## Ta2Rh3Zn [P-3m1]
r2SCAN meta-GGA results
states at the Fermi level per eV per atom of its element (Ta 5d): 0.78
states at the Fermi level per eV per atom of its element (Rh 4d): 0.45
states at the Fermi level per eV per atom of its element (Zn 3d): 0.005

## InSnF7 [P21/c]
r2SCAN meta-GGA results
bulk modulus: 59 GPa

## C15H13NO3 [P-1]
r2SCAN+rVV10 results
volume: 9.0 Å³ per atom

## K2NpO2Br4 [C2/m]
HSE06 hybrid DFT results
theoretical least direct gap: 2.86 eV

## CuZn [Pnma]
r2SCAN meta-GGA results
absorption of a small sphere in water (400 to 700 nm): 26 μm²/μm³
absorption of a small sphere in water (700 to 1350 nm): 1.0 μm²/μm³

## Sc3Sn [Pm-3m]
r2SCAN meta-GGA results
elastic constant (C11): 111 GPa
elastic constant (C12): 49.2 GPa
elastic constant (C44): 59.6 GPa

## TaRh2Pt4 [C2/m]
r2SCAN meta-GGA results
theoretical band gap: 0.00 eV

## Ba3Zn5In2O11 [F-43m]
r2SCAN meta-GGA results
shear modulus: 47.2 GPa
Young's modulus: 124 GPa
Poisson ratio: 0.32
density: 6.38 g/cm³
hydrostatic bulk modulus: 113 GPa
universal anisotropy index: 0.41

## Ag2NiO3 [P-3m1]
r2SCAN+U results
states at the Fermi level per eV per atom of its element (Ag 4d): 0.28
states at the Fermi level per eV per atom of its element (Ni 3d): 0.24
states at the Fermi level per eV per atom of its element (O 2p): 0.44

## C10H12N6O [C2/c]
r2SCAN+rVV10 results
mean Bader charge (C): 0.61 e
mean Bader charge (H): 0.09 e
mean Bader charge (O): -0.52 e
mean Bader charge (N): -1.10 e

## Ba4SiP4 [P42/nmc]
r2SCAN+rVV10 results
elastic constant (C11): 67.2 GPa
elastic constant (C12): 40.7 GPa
elastic constant (C13): 24.3 GPa
elastic constant (C33): 83.9 GPa
elastic constant (C44): 17.8 GPa
elastic constant (C66): 34.9 GPa

## CaNiPt [Imma]
r2SCAN meta-GGA results
width of hyperbolic range: 0.00 eV
mean interband ε2 from 800 to 2500 nm: 38